With r2SCAN, we obtain for Ti2ZnN in Cmcm, orthorhombic a line resistivity at 8 nm linewidth and 300 K (square cross-section, r2SCAN with any spin-orbit coupling correction) of 47.7 μΩ cm, an electron mean free time in the Drude model at room temperature of 9.4 fs, a phonon-limited resistivity at 77 K from the Ziman formula (r2SCAN, including any spin-orbit correction) of 5.86 μΩ cm, an unscreened plasma frequency ω_p from the r²SCAN functional of 3.09 eV, a d ln ρ_e-ph/dT at room temperature (r2SCAN, SOC-corrected where applicable) of 0.415 % per K and a ratio of worst-direction to best-direction resistivity in r2SCAN, after any SOC correction of 2.16. Calculations on C14 YMg2 in P63/mmc, hexagonal with r2SCAN yield a line resistivity at 8 nm linewidth and 300 K (square cross-section, r2SCAN with any spin-orbit coupling correction) of 55.9 μΩ cm, a Drude relaxation time at room temperature (r2SCAN, with any spin-orbit correction) of 10.8 fs, a phonon-limited resistivity at 77 K from the Ziman formula (r2SCAN, including any spin-orbit correction) of 7.47 μΩ cm, a plasma frequency (r2SCAN, with any SOC correction) of 3.30 eV, a d ln ρ_e-ph/dT at room temperature (r2SCAN, SOC-corrected where applicable) of 0.355 % per K and a ratio of worst-direction to best-direction resistivity in r2SCAN, after any SOC correction of 1.25. Calculations on Nb5B6 in Cmmm with r2SCAN yield a line resistivity at 8 nm linewidth and 300 K (square cross-section, r2SCAN with any spin-orbit coupling correction) of 24.3 μΩ cm, a Drude relaxation time at room temperature (r2SCAN, with any spin-orbit correction) of 15.5 fs, a phonon-limited resistivity at 77 K from the Ziman formula (r2SCAN, including any spin-orbit correction) of 0.81 μΩ cm, a plasma frequency (r2SCAN, with any SOC correction) of 5.04 eV, a phonon-limited TCR at room temperature of 0.459 % per K and a ratio of worst-direction to best-direction resistivity in r2SCAN, after any SOC correction of 1.27. With r2SCAN, we obtain for Zr3GeN2 in P63/mmc, hexagonal a line resistivity at 8 nm linewidth and 300 K (square cross-section, r2SCAN with any spin-orbit coupling correction) of 52.2 μΩ cm, a Drude relaxation time at room temperature (r2SCAN, with any spin-orbit correction) of 7.6 fs, a phonon-limited resistivity at 77 K from the Ziman formula (r2SCAN, including any spin-orbit correction) of 4.82 μΩ cm, an unscreened plasma frequency ω_p from the r²SCAN functional of 4.16 eV, a d ln ρ_e-ph/dT at room temperature (r2SCAN, SOC-corrected where applicable) of 0.399 % per K and a ratio of worst-direction to best-direction resistivity in r2SCAN, after any SOC correction of 1.07. With r2SCAN, we obtain for TiNbAlC in P-3m1, trigonal a line resistivity at 8 nm linewidth and 300 K (square cross-section, r2SCAN with any spin-orbit coupling correction) of 26.3 μΩ cm, a Drude relaxation time at room temperature (r2SCAN, with any spin-orbit correction) of 23.4 fs, a phonon-limited resistivity at 77 K from the Ziman formula (r2SCAN, including any spin-orbit correction) of 1.60 μΩ cm, a plasma frequency (r2SCAN, with any SOC correction) of 3.23 eV, a phonon-limited TCR at room temperature of 0.436 % per K and a ratio of worst-direction to best-direction resistivity in r2SCAN, after any SOC correction of 7.92. With r2SCAN, we obtain for Zr3TiN4 in R-3m a line resistivity at 8 nm linewidth and 300 K (square cross-section, r2SCAN with any spin-orbit coupling correction) of 31.9 μΩ cm, a Drude relaxation time at room temperature (r2SCAN, with any spin-orbit correction) of 4.6 fs, a phonon-limited resistivity at 77 K from the Ziman formula (r2SCAN, including any spin-orbit correction) of 2.09 μΩ cm, a plasma frequency (r2SCAN, with any SOC correction) of 7.03 eV, a d ln ρ_e-ph/dT at room temperature (r2SCAN, SOC-corrected where applicable) of 0.419 % per K and a ratio of worst-direction to best-direction resistivity in r2SCAN, after any SOC correction of 1.06. With r2SCAN, we obtain for Zr6AlO in R-3, rhombohedral a line resistivity at 8 nm linewidth and 300 K (square cross-section, r2SCAN with any spin-orbit coupling correction) of 87.3 μΩ cm, a Drude relaxation time at room temperature (r2SCAN, with any spin-orbit correction) of 7.1 fs, a phonon-limited resistivity at 77 K from the Ziman formula (r2SCAN, including any spin-orbit correction) of 16.91 μΩ cm, a plasma frequency (r2SCAN, with any SOC correction) of 2.55 eV, a d ln ρ_e-ph/dT at room temperature (r2SCAN, SOC-corrected where applicable) of 0.362 % per K and a ratio of worst-direction to best-direction resistivity in r2SCAN, after any SOC correction of 1.79. With r2SCAN, we obtain for Ni2CuB in C2/m, monoclinic a line resistivity at 8 nm linewidth and 300 K (square cross-section, r2SCAN with any spin-orbit coupling correction) of 16.0 μΩ cm, a Drude relaxation time at room temperature (r2SCAN, with any spin-orbit correction) of 23.7 fs, a phonon-limited resistivity at 77 K from the Ziman formula (r2SCAN, including any spin-orbit correction) of 1.09 μΩ cm, a plasma frequency (r2SCAN, with any SOC correction) of 4.74 eV, a d ln ρ_e-ph/dT at room temperature (r2SCAN, SOC-corrected where applicable) of 0.406 % per K and a ratio of worst-direction to best-direction resistivity in r2SCAN, after any SOC correction of 2.00. Calculations on Ca3ZnGe3 in Imm2, orthorhombic (spin-orbit: if heavy) with r2SCAN yield a line resistivity at 8 nm linewidth and 300 K (square cross-section, r2SCAN with any spin-orbit coupling correction) of 61.4 μΩ cm. With r2SCAN, we obtain for LiSc3O4 in I4/mmm, tetragonal (spin-orbit: if heavy) a line resistivity at 8 nm linewidth and 300 K (square cross-section, r2SCAN with any spin-orbit coupling correction) of 24.6 μΩ cm. Calculations on Ni2AlSi3 in P-4m2, tetragonal (spin-orbit: if heavy) with r2SCAN yield a line resistivity at 8 nm linewidth and 300 K (square cross-section, r2SCAN with any spin-orbit coupling correction) of 18.9 μΩ cm. With r2SCAN, we obtain for YRhGa3Ge in I4mm a line resistivity at 8 nm linewidth and 300 K (square cross-section, r2SCAN with any spin-orbit coupling correction) of 37.7 μΩ cm, a Drude relaxation time at room temperature (r2SCAN, with any spin-orbit correction) of 9.1 fs, a phonon-limited resistivity at 77 K from the Ziman formula (r2SCAN, including any spin-orbit correction) of 6.28 μΩ cm, an unscreened plasma frequency ω_p from the r²SCAN functional of 4.03 eV, a d ln ρ_e-ph/dT at room temperature (r2SCAN, SOC-corrected where applicable) of 0.351 % per K and a ratio of worst-direction to best-direction resistivity in r2SCAN, after any SOC correction of 3.08. With r2SCAN, we obtain for CaRh2Si2 in I4/mmm, tetragonal a line resistivity at 8 nm linewidth and 300 K (square cross-section, r2SCAN with any spin-orbit coupling correction) of 22.6 μΩ cm, a Drude relaxation time at room temperature (r2SCAN, with any spin-orbit correction) of 21.4 fs, a phonon-limited resistivity at 77 K from the Ziman formula (r2SCAN, including any spin-orbit correction) of 1.10 μΩ cm, a plasma frequency (r2SCAN, with any SOC correction) of 4.60 eV, a d ln ρ_e-ph/dT at room temperature (r2SCAN, SOC-corrected where applicable) of 0.402 % per K and an electrical resistivity anisotropy ratio (max/min) of 1.63. With r2SCAN, we obtain for LaMg4Cu in P-62m, hexagonal a line resistivity at 8 nm linewidth and 300 K (square cross-section, r2SCAN with any spin-orbit coupling correction) of 24.1 μΩ cm, a Drude relaxation time at room temperature (r2SCAN, with any spin-orbit correction) of 11.1 fs, a phonon-limited resistivity at 77 K from the Ziman formula (r2SCAN, including any spin-orbit correction) of 6.74 μΩ cm, a plasma frequency (r2SCAN, with any SOC correction) of 3.41 eV, a phonon-limited TCR at room temperature of 0.357 % per K and a ratio of worst-direction to best-direction resistivity in r2SCAN, after any SOC correction of 3.98. With r2SCAN, we obtain for Nb5Si3 in I4/mcm, tetragonal a line resistivity at 8 nm linewidth and 300 K (square cross-section, r2SCAN with any spin-orbit coupling correction) of 42.9 μΩ cm, a Drude relaxation time at room temperature (r2SCAN, with any spin-orbit correction) of 13.8 fs, a phonon-limited resistivity at 77 K from the Ziman formula (r2SCAN, including any spin-orbit correction) of 2.73 μΩ cm, a plasma frequency (r2SCAN, with any SOC correction) of 3.73 eV, a phonon-limited TCR at room temperature of 0.388 % per K and a ratio of worst-direction to best-direction resistivity in r2SCAN, after any SOC correction of 1.09. Calculations on PrRu3B2 in P6/mmm, hexagonal with r2SCAN yield a line resistivity at 8 nm linewidth and 300 K (square cross-section, r2SCAN with any spin-orbit coupling correction) of 31.3 μΩ cm, an electron mean free time in the Drude model at room temperature of 6.85 fs, a phonon-limited resistivity at 77 K from the Ziman formula (r2SCAN, including any spin-orbit correction) of 5.70 μΩ cm, an unscreened plasma frequency ω_p from the r²SCAN functional of 4.55 eV, a d ln ρ_e-ph/dT at room temperature (r2SCAN, SOC-corrected where applicable) of 0.374 % per K and a ratio of worst-direction to best-direction resistivity in r2SCAN, after any SOC correction of 1.69.